Calculated properties

RbCdSb (P63/mmc) / GGA-PBEsol / G$_{VRH}$ 15.02 GPa / Hill Young's modulus E$_{H}$ 37.08 GPa / elastic stiffness constant C$_{11}$ 69.86 GPa / elastic stiffness constant C$_{12}$ 27.55 GPa / elastic stiffness constant C$_{13}$ 7.69 GPa / elastic stiffness constant C$_{33}$ 23.18 GPa
sphalerite (ZnS), +1.6% biaxial strain in the (110) plane, other dimensions held / Stillinger-Weber (force field) / strain-induced change in total energy 4.903 meV/atom / average in-plane stress (σ$_{xx}$ + σ$_{yy}$)/2 (tensile > 0) 2.368 GPa
InAl3P3As (Pm) / GFN1-xTB (tight binding) / lowest optical-branch frequency at the BZ center (negative for an imaginary mode) 41.08 1/cm
Y3CuAl5 (P-62m) / PET-MAD-S 1.6 (machine-learned potential) / formation energy from the elements -0.54 eV/atom
Mg$_{6}$GeO$_{8}$ (Fm$\bar{3}$m), -3% biaxial strain in the (001) plane / PET-OMAD-S (machine-learned potential) / average lattice thermal conductivity at 300 K 17.43 W/mK / κ$_{L}$ (⊥ c, 300 K) 18.65 W/mK / κ$_{ph}$ ∥ c at 300 K 14.97 W/mK / orientation-averaged phonon thermal conductivity at 300 K for isotopically pure material 18.00 W/mK
XeCl$_{2}$ (I4/mmm) / HSE06+D3 (remark: without LO-TO splitting) / highest Γ-point phonon frequency 559 1/cm
ordered YCo$_{2}$Al$_{0.5}$Ga$_{1.5}$ (Amm2) / r²SCAN / volume per atom 15.9 A^3/atom
Mg2Zn2SeTe3 (P-4m2), +1.5% shear strain between [100] and [001] / HSE / calculated bandgap 2.51 eV